Calculated properties

Within PBEsol, Cl6 K1 Mg1 Sb1 (P312, no. 149) (remark: doubtful) is found to have an orientationally averaged effective hole mass (harmonic average) of 8.277 m₀.

Within HSE12s+SOC, a neutral vacancy on the Zr sublattice (VZr) in Ni4 Si2 Zr3 (P31m, no. 157) (27-atom cell) is found to have a density of states within about 0.4 eV of the Fermi energy of 0.528 states/eV per atom.

Within r2SCAN, AlSiS3 (P-31m) is found to have an electron band mass of 0.44 m₀.

Al on the vanadium site (Al_{V}) in vanadium oxydifluoride (VOF₂) (Cc, no. 9) (1 in 8) was studied in HSE06, where its theoretical energy gap between occupied and unoccupied states equals 2.348 eV, its total spin magnetic moment of the cell equals 6 Bohr magnetons and its maximum site-projected spin moment equals 0.816 Bohr magnetons.

Neutral interstitial N (Nᵢ) in ceria (CeO₂) (Fm-3m, no. 225) (24-atom cell) was studied in PBEsol, where its maximum displacement of a host atom from its unrelaxed position equals 0.207 Å.

a (110)-oriented Al1 Cu2 Ta1 surface (P4/mmm, no. 123) (8.1 Å film) was studied in PBEsol (remark: doubtful), where its density of states within about 0.2 eV of the Fermi energy equals 0.563 states/eV per atom.

A neutral vacancy on the Na sublattice (VNa) (next to 3 S and 3 Se) in Na2 Nb2 S1 Se3 (P3m1, no. 156) (32-atom cell, from the pure elements) was studied in r2SCAN, where its formation energy equals 1.40 eV.

Within HSE06+D3, a sheet of Bi3SbS2Te4 (Pm) (2 layers) (remark: doubtful) is found to have an electron affinity χ of 4.38 eV.